Simulation summary

M-phase (P21/c) HfO2 (-111) film with 6 layers of metal ions and vacuum on both sides, bare, doped with 1 Ce for Hf per 44 Å² cell, dopants in the outermost cation layer | PBEsol on r2SCAN+rVV10 geometries (remark: the same calculation in r2SCAN+rVV10 missed its lab check) | segregation energy from the film's middle (negative if favorable): -1.092 eV per Ce